- Hf3VPt4 in I4mm: r²SCAN (remark: doubtful: the cell and its end members may not have kept one structure) energy relative to the composition-weighted average of HfPt and VPt in their P4/nmm forms 47.70 meV per atom
- HfV3Pt4 in I4mm: r²SCAN (remark: doubtful: the cell and its end members may not have kept one structure) energy relative to the composition-weighted average of HfPt and VPt in their P4/nmm forms 42.38 meV per atom